monoclinic In₆TeS₂Se₃ (Cm), 2D sheet, 2-layer-thick film
functional: HISS
conduction-band effective mass: 0.19 m0

monoclinic Ag₂In₃ (C2/m)
functional: PBEsol
V/N: 21.0 Å³ per atom

hexagonal SrZnGa (P6₃/mmc), Zn-site Ag, 1 in every 8 substituted
functional: PBEsol
average DOS within approximately ±0.4 eV of the Fermi level: 0.655 states/eV per atom

orthorhombic SrAg₂GeS₄ (Pmn2₁)
functional: TM
remark: doubtful: it includes the strain energy of another functional's geometry
enthalpy of formation: -0.71 eV atom⁻¹

tetragonal GaAl₄P₂As₃ (100) surface (I4̄m2), 7.9 Å thick
functional: PBEsol
electron affinity (EA): 4.35 eV

monoclinic Ga₈P₂As₃Sb₃ (Pm)
functional: HSE06
calculated width of the largest electronic gap close to E_F: 0.358 eV
calculated occupied-unoccupied gap: 0.358 eV

triclinic BiTeO₄ (P1), Te-site I (3-fold site), 1 in every 8 substituted
functional: PET-OMat-S (machine-learned potential)
substitution energy E_sub: 2.81 eV

rhombohedral Ba₃NiO₄ (R3̄c), Ba-site Lu, 1 in every 12 substituted
functional: N12
total spin moment m_s of the cell: 7 μ_B
largest local spin magnetic moment μ_spin: 1.183 μ_B